Calculated properties

According to r2SCAN + harmonic transition-state theory, a Ga DB backed by three N atoms near the interface of SiO₂ with the polar faces of Al₀.₂₅Ga₀.₇₅N (0.6 Å into the Al0.25Ga0.75N from interface 1, the metal face, (0001), of Al0.25Ga0.75N against SiO2, total charge 0, reaction: Ga-H → bare Ga + H on a nearby anion) (remark: one path at one site in one model; only H's modes are counted, with one too many at the saddle; no tunnelling; not checked against measurements) has a deuterium kinetic isotope effect (kH/kD) on the forward rate constant at 125 °C of 1.3 and a deuterium kinetic isotope effect (kH/kD) on the forward rate constant at 400 °C of 1.2.
At the r2SCAN + harmonic transition-state theory level, V_O close to the interface of SiO₂ with unstrained Si₀.₂₅Ge₀.₇₅(001) (0.1 Å into the Si0.25Ge0.75 from interface 1, total charge 0, reaction: Si-Si + HF → Si-F + H-Si) (remark: one path at one site in one model; an end point may not be fully relaxed; the path dips below its start; only H's modes are counted; no tunnelling; not checked against measurements) shows a deuterium kinetic isotope effect (kH/kD) on the forward rate constant at 125 °C of 4.0 and a deuterium kinetic isotope effect (kH/kD) on the forward rate constant at 400 °C of 2.5.
According to r2SCAN + harmonic transition-state theory, a regular O atom near the interface of Al2O3 on As-terminated In0.5Ga0.5As(001) (1.0 Å into the amorphous Al2O3 from interface 1, the upper As-terminated (001) face of In0.5Ga0.5As against Al2O3, total charge +1, reaction: H in a bond of the channel → H on the interface's O) (remark: one path at one site in one model; only H's modes are counted; no tunnelling; not checked against measurements) has a deuterium kinetic isotope effect (kH/kD) on the forward rate constant at 125 °C of 2.2, a deuterium kinetic isotope effect (kH/kD) on the forward rate constant at 400 °C of 1.7, a deuterium kinetic isotope effect (kH/kD) for the backward reaction at 125 °C of 5.2 and a deuterium kinetic isotope effect (kH/kD) for the backward reaction at 400 °C of 2.7.
According to r2SCAN + harmonic transition-state theory, an O vacancy near the o-Hf₀.₅Zr₀.₅O₂(100)/a-Al₂O₃ interface (2.3 Å into the amorphous Al2O3 from interface 1, total charge 0, reaction: the O vacancy + H2 → 2 H on its cations) (remark: one path at one site in one model; only H's modes are counted; no tunnelling; not checked against measurements) has a deuterium kinetic isotope effect (kH/kD) on the forward rate constant at 125 °C of 2.5, a deuterium kinetic isotope effect (kH/kD) on the forward rate constant at 400 °C of 2.2, a deuterium kinetic isotope effect (kH/kD) for the backward reaction at 125 °C of 1.6 and a deuterium kinetic isotope effect (kH/kD) for the backward reaction at 400 °C of 1.5.
At the r2SCAN + harmonic transition-state theory level, a regular Al-O bond near the interface of Al2O3 on As-terminated GaAs(001) (2.7 Å into the amorphous Al2O3 from interface 1, the upper As-terminated (001) face of GaAs against Al2O3, total charge 0, reaction: Al-O + H2 → Al-H + H-O) (remark: one path at one site in one model; the bonds that change differ from those named; only H's modes are counted; no tunnelling; not checked against measurements) shows a deuterium kinetic isotope effect (kH/kD) on the forward rate constant at 125 °C of 2.0, a deuterium kinetic isotope effect (kH/kD) on the forward rate constant at 400 °C of 2.0, a deuterium kinetic isotope effect (kH/kD) for the backward reaction at 125 °C of 3.8 and a deuterium kinetic isotope effect (kH/kD) for the backward reaction at 400 °C of 2.4.
At the r2SCAN + harmonic transition-state theory level, a Si dangling bond (backed by two Si and one Ge) near the interface of SiO2 on Si0.5Ge0.5(001) strained to Si (0.8 Å into the Si0.5Ge0.5 from interface 2, total charge 0, reaction: Si• + NH3 → Si-NH2 + H) (remark: one path at one site in one model; the bonds that change differ from those named; the released atom ends up bonded, not free; only H's modes are counted; no tunnelling; not checked against measurements) shows a deuterium kinetic isotope effect (kH/kD) on the forward rate constant at 125 °C of 6.2, a deuterium kinetic isotope effect (kH/kD) on the forward rate constant at 400 °C of 2.9, a deuterium kinetic isotope effect (kH/kD) for the backward reaction at 125 °C of 2.4 and a deuterium kinetic isotope effect (kH/kD) for the backward reaction at 400 °C of 1.8.
At the r2SCAN + harmonic transition-state theory level, germanium dangling bond with two Ge neighbors and one O neighbor, near the interface between Ge(001) and Al₂O₃ (0.9 Å into the Ge from interface 1, the upper (001) face of Ge against Al2O3, total charge 0, reaction: Ge• + HCl → Ge-Cl + H) (remark: one path at one site in one model; the released atom ends up bonded, not free; only H's modes are counted, with one too many at the saddle; no tunnelling; not checked against measurements) shows a deuterium kinetic isotope effect (kH/kD) on the forward rate constant at 125 °C of 2.0, a deuterium kinetic isotope effect (kH/kD) on the forward rate constant at 400 °C of 1.4, a deuterium kinetic isotope effect (kH/kD) for the backward reaction at 125 °C of 1.4 and a deuterium kinetic isotope effect (kH/kD) for the backward reaction at 400 °C of 1.2.